According to HSE06-D3(BJ)//r2SCAN+rVV10 with a ωB97M-V cluster correction, the etch step (*O)2SiF2 + HCl(g) + NH3(g) → (*O)SiClF2 + *OH + NH3(g) (HCl breaking the Si-O back bond, with NH3 as the proton's relay; once the site has reacted with 1 HF) on OH-terminated SiO2(101) (α-cristobalite, single silanols, 4.9 OH nm⁻²) (supercell cross-section 1.63 nm²) (remark: r2SCAN+rVV10 missed its lab check on barriers; a higher saddle may lie on the way; the saddle covers only a later part of the step; the saddle covers only part of the step) has an E_a,rev (from adsorbed products) of 0.08 eV.

At the RPBE + defect scattering theory level, a vacancy–N defect pair (V_Al–N_i) in HfAl3 in I4/mmm (vacancy on the 4d Al site, in a hole beside the vacant site, D022 structure) (remark: not checked against measurements) shows an average residual resistivity per at.% over crystal directions, dilute limit of 26.0 μΩ cm per at.%.

According to DD-PBE0 on HSE06 geometries, Au on Ga's site in wurtzite GaN in P63mc (charge 0, spin 1, about Cs symmetry, nucleus: Ga with 4 N at 1.94 to 1.95 Å, 3.24 Å from the atom with the most spin, mean of 2 alike) (remark: the ground state is unsure) has a C_Q(⁶⁹Ga) of 6.83 MHz and a spin-up minus spin-down electron count in the atom's Voronoi cell of 0.000 electrons.

At the HSE06 level, interstitial Mn (Mn_i) in theta-aluminum(III) oxide in C2/m (in the most stable geometry along its diffusion pathway) (remark: not checked against measurements) shows a relaxation volume in charge state +2 with the Fermi level at the valence band maximum of 16.5 Å^3 and a charge-state +2 relaxation volume, Fermi level pinned to the conduction band edge of 31.0 Å^3.